rutile RuO2(100)/rhombohedral Ni3C(01-12) stack by r2SCAN+rVV10 => work of separation 2.60 J/m², shortest interatomic distance across the interface 1.86 angstrom, ΔΦ (film relative to the substrate) 1.30 eV
cubic KMgF3(100)/cubic Ge(100) heterojunction, fit 4 by r2SCAN+rVV10 with HSE06 band edges => valence band step from the substrate to the film -5.51 eV, conduction band step from the substrate to the film 3.62 eV
P-3m1 ZrTe2(0001) on Fm-3m MgO(100) by r2SCAN+rVV10 (remark: this method failed a lab check: work of separation) => work of separation 0.327 J/m²
orthorhombic ZnSiN2(010)/cubic Cu3TaS4(110) heterojunction by r2SCAN+rVV10 with HSE06 band edges => valence band step from the substrate to the film -0.826 eV, conduction band step from the substrate to the film 1.21 eV
interface of InP0.5625As0.4375 with Al0.5In0.5As on a (001) InP substrate by HSE06+SOC => conduction band step from the first layer to the second layer 0.431 eV, valence band step from the second layer to the first layer 0.102 eV, computed band gap E_g of the first layer 0.896 eV, computed band gap E_g of the second layer 1.43 eV
trigonal SnS2(0001)/rhombohedral Ca2AsI(0001) heterojunction by r2SCAN+rVV10 with HSE06 band edges => valence band step from the substrate to the film -1.79 eV, conduction band step from the substrate to the film -1.62 eV
bilayer PtO2 by r2SCAN+rVV10 => work of separation 0.422 J/m², tangential stiffness 48.3 GPa/nm, interlayer gap between outermost atomic planes 2.28 angstrom
rock-salt LaBi(100)/trigonal BaMg2Sb2(10-11) stack by r2SCAN+rVV10 (remark: this method failed a lab check: work of separation) => work of separation 0.825 J/m²
cubic NaCl(100)/perovskite CaSnO3(010) heterojunction by r2SCAN+rVV10 with HSE06 band edges => valence band step from the substrate to the film -0.593 eV, conduction band step from the substrate to the film 1.88 eV
tetragonal TeO2(110)/fluorite CaF2(111) stack by r2SCAN+rVV10 => work of separation 0.351 J/m², shortest interatomic distance across the interface 2.41 angstrom, interfacial dipole -0.700 eV
cubic ScPt(110)/cation-ordered rock-salt Li3NbO4(110) stack by r2SCAN+rVV10 (remark: this method failed a lab check: work of separation) => work of separation 1.12 J/m²
cubic RbCaF3(100)/orthorhombic GeAsSe(001) heterojunction by r2SCAN+rVV10 with HSE06 band edges => valence band step from the substrate to the film -2.51 eV, conduction band step from the substrate to the film 3.93 eV
C3 Pa1 Y1 [P4/mmm] by DFT-r2SCAN => shear modulus 79 GPa, elastic modulus (E) 201 GPa
trigonal Pd3P2S8(0001)/cubic Ge(111) heterojunction by r2SCAN+rVV10 with HSE06 band edges => valence band step from the substrate to the film -1.97 eV, conduction band step from the substrate to the film -0.119 eV
cubic CdF2(111)/β-ZrMo2O8(20-1) heterojunction by r2SCAN+rVV10 with HSE06 band edges => valence band step from the substrate to the film -1.16 eV, conduction band step from the substrate to the film -0.260 eV
orthorhombic PtGe(011)/hexagonal BeO(10-10) interface by r2SCAN+rVV10 with HSE06 band edges (remark: this method failed a lab check: a barrier's change between two metals on one substrate) => Φ_Bn 5.25 eV, Φ_Bp 4.34 eV
Fm-3m KCl(110) on R-3m CsICl2(10-11) by r2SCAN+rVV10 with HSE06 band edges => valence band step from the substrate to the film -1.50 eV, conduction band step from the substrate to the film 1.89 eV
orthorhombic Nb2B3(010)/monoclinic HfO2(11-1) interface by r2SCAN+rVV10 with HSE06 band edges (remark: this method failed a lab check: a barrier's change between two metals on one substrate) => Φ_Bn 1.41 eV, Φ_Bp 4.25 eV
ZrSe2/ZrS2 vdW heterojunction by r2SCAN+rVV10 with HSE06 band edges => conduction band step from the bottom layer to the top layer 0.0824 eV
interface of CdTe with MgTe0.6875Se0.3125 on a (110) MgTe0.6875Se0.3125 substrate by HSE06+SOC => conduction band step from the first layer to the second layer 0.602 eV, valence band step from the second layer to the first layer 0.991 eV, computed band gap E_g of the first layer 1.21 eV, computed band gap E_g of the second layer 2.80 eV
Pm-3m MgAu(110) on P63mc AlN(10-10) by r2SCAN+rVV10 => shortest interatomic distance across the interface 2.14 angstrom, interfacial dipole -0.124 eV
HfSi2 contact to ZnS(110) by DFT-r2SCAN => interfacial energy 0.241 J/m²
Pnma GeS(001) on P-6m2 InSe(0001) by r2SCAN+rVV10 with HSE06 band edges => valence band step from the substrate to the film 0.581 eV, conduction band step from the substrate to the film 1.17 eV
SiO2(001) (P4_12_12)/rhombohedral Bi2Se3(0001) heterojunction by r2SCAN+rVV10 with HSE06 band edges => valence band step from the substrate to the film -3.18 eV, conduction band step from the substrate to the film 4.16 eV